We ran HSE on KWB$_{3}$O$_{8}$ [P1, triclinic] and found that its calculated band gap is 5.97 eV.

We ran HSE on ordered Ge$_{0.75}$Si$_{0.25}$O$_{2}$ [Cmmm, orthorhombic] and found that its calculated band gap is 4.53 eV.

When Bi$_{4}$Te$_{2}$O$_{9}$Br$_{2}$ [P4mm, tetragonal] is calculated with r²SCAN+rVV10, the calculated band gap is 2.44 eV.

When ScTeI [Pmmn, orthorhombic] is calculated with an optimally tuned hybrid with spin-orbit coupling, the calculated band gap is 1.54 eV.

We ran r²SCAN on PbUO$_{4}$ [R$\bar{3}$m, rhombohedral] and found that its calculated band gap is 1.95 eV.

As measured, CuGaSe2 (I-42d) has a band gap of 1.68 eV (chalcopyrite). When chalcopyrite CuGaSe2 [I-42d] is calculated with DD-r²SCANH with spin-orbit coupling, the calculated band gap is 1.23 eV.

We ran G0W0 with spin-orbit coupling on K$_{2}$BaSiTe$_{4}$ [I$\bar{4}$2m, tetragonal] and found that its calculated band gap is 2.43 eV.

We ran HSE on Pb$_{3}$V$_{4}$O$_{13}$ [P3, trigonal] and found that its calculated band gap is 3.28 eV.

We ran HSE on Pb$_{2}$(BO$_{3}$)F [P6$_{3}$/m, hexagonal] and found that its calculated band gap is 4.44 eV.

We ran HSE on AsOBr [P21] and found that its calculated band gap is 2.82 eV.

When NaMn$_{2}$SbSe [I4mm, tetragonal] is calculated with HSE, the calculated band gap is 1.28 eV.

When Na$_{2}$VO$_{2}$N [C2/c, monoclinic] is calculated with HSE, the calculated band gap is 2.98 eV.